H interstitial in amorphous InGaZnO$_{4}$, model 3 (168 atoms/cell) by r2SCAN + transition-state theory (remark: a learned potential made the glass; the activation energy is too high, to judge by measurements) -> log10(D [cm²/s]) (q = +1, T = 100 °C) -19.5, log10(D [cm²/s]) (q = +1, T = 200 °C) -15.7, log10(D [cm²/s]) (q = +1, T = 300 °C) -13.2, log10(D [cm²/s]) (q = +1, T = 400 °C) -11.5